Simulation summary

compound; space group; case; method; energy relative to the unstrained cell [meV/atom]; uniaxial stress, positive in tension [GPa]
GeSi9C2; Pmm2; +0.8% axial strain in the [100] direction; HSEsol; 0.667; 1.573